First-principles data

* YPdTl [P31m, trigonal], neutral antisite palladium on the thallium sublattice (Pd_Tl), 27-atom host supercell: r²SCAN+SOC mean density of states in a window of roughly ±0.4 eV centred on EF 0.586 states/eV per atom
* MnFe2CoNi2 [P4mm, tetragonal], (110) surface plane, slab thickness = 6.9 Å: HSEsol degree of spin polarisation around EF -29.30 %, largest on-site spin moment 4.196 Bohr magnetons
* K4CdBi2 [R-3m, rhombohedral], (11-20) surface plane, slab thickness = 12.2 Å: N12-SX theoretical lowest direct bandgap 0.837 eV
* Mg2CdS3 [Fdd2, orthorhombic], (010) surface plane, slab thickness = 18.1 Å: PBEsol surface energy 0.54 J/m^2
* NbVAl6 [P4/mmm, tetragonal], neutral aluminum vacancy defect (Va_Al) (next to 8 Al, 2 Nb and 2 V), 32-atom host supercell: r2SCAN mean density of states in a window of roughly ±0.4 eV centred on EF 0.411 states/eV per atom
* AgTaS3 [Cmcm], Au substituting for Ag, 1 in 6: r2SCAN length of lattice vector a 3.387 Å, b 14.20 Å, c-axis lattice parameter 7.754 Å, avg. dopant–NN distance (2 neighbors) 2.357 Å, per-atom volume change ΔV/V0 0.067 %
* Cd3Zn2SeTe4 [Imm2, orthorhombic], (100) surface plane, slab thickness = 8.8 Å: r²SCAN+SOC (remark: doubtful: it includes the strain energy of another functional's geometry) surface energy 0.26 J/m^2
* Sc4RhPd2Ga [R-3m, rhombohedral], (10-10) surface plane, slab thickness = 6.7 Å: PBEsol work function Φ 3.50 eV
* infinite-layer CaCuO2, germanium substitutional on copper (Ge_Cu), 1/8 substitution: PBEsol mean density of states in a window of roughly ±0.4 eV centred on EF 0.133 states/eV per atom
* Ca5Ir3S6O6 [P-62m, hexagonal]: optB88-vdW mean density of states in a window of roughly ±0.4 eV centred on EF 0.578 states/eV per atom, degree of spin polarisation around EF -11.25 %, largest on-site spin moment 0.571 Bohr magnetons
* chalcopyrite ZnSiAs2 [I-42d], Be substituting for Si, 1 in 8: r2SCAN length of lattice vector a 5.558 Å, c-axis lattice parameter 10.98 Å, avg. dopant–NN distance (4 neighbors) 2.264 Å, per-atom volume change ΔV/V0 -1.179 %
* Sc3Sb2Te [P63/mmc, hexagonal]: rev-vdW-DF2 mean density of states in a window of roughly ±0.4 eV centred on EF 0.434 states/eV per atom
* HfCu4Al [F-43m, cubic], neutral antisite hafnium on the copper sublattice (Hf_Cu), 48-atom supercell, referenced to the pure elements: PBEsol E_form 1.70 eV
* ScGeSe3 [Cmc21, orthorhombic], isolated sheet, 1L nanosheet: LDA (remark: doubtful: it includes the strain energy of another functional's geometry) formation energy per atom -0.88 eV per atom
* ScRuPtSn [I-4m2, tetragonal], (100) surface plane, slab thickness = 10.7 Å: vdW-DF3-opt1 (remark: doubtful: it includes the strain energy of another functional's geometry) surface energy 1.81 J/m^2
* MoFe2Al [Fm-3m], (110) surface, 10.2 Å film: MGGAC (remark: not the ground state; doubtful) mean density of states in a window of roughly ±0.2 eV centred on EF 0.766 states/eV per atom, degree of spin polarisation around EF -11.36 %, largest on-site spin moment 2.476 Bohr magnetons
* TiNi2ZnAl4 [I4/mmm], V substituting for Ti, 1 in 4: LDA (remark: doubtful: it includes the strain energy of another functional's geometry) substitutional energy 0.58 eV
* LaIrZn [P-62m, hexagonal]: WC mean density of states in a window of roughly ±0.4 eV centred on EF 0.497 states/eV per atom
* Fe2CrCSn [P4/mmm, tetragonal], neutral antisite chromium on the tin sublattice (Cr_Sn), 30-atom supercell, referenced to the pure elements: PET-OMat-S (machine-learned potential) E_form 0.44 eV
* ScCoH3 [Cmcm]: LDA V/N 7.3 Å³/atom
* aluminum diboride (AlB2) [P6/mmm, hexagonal], (10-11) surface plane, slab thickness = 6.1 Å: r2SCAN surface energy 1.73 J/m^2
* ZrAuInSn [Pmmm, orthorhombic], neutral antisite zirconium on the tin sublattice (Zr_Sn), 32-atom host supercell: r2SCAN avg. 1NN radial relaxation around the defect (+ outward, − inward) -0.039 Å, largest displacement magnitude among host-lattice atoms 0.145 Å
* Zn4SSe3 [P3m1], (11-20) surface, 5.9 Å film: HISS ionization potential (IP) 6.92 eV
* TaCrGaC [P-3m1, trigonal]: r²SCAN+rVV10 (remark: doubtful: it includes the strain energy of another functional's geometry) formation energy per atom -0.29 eV per atom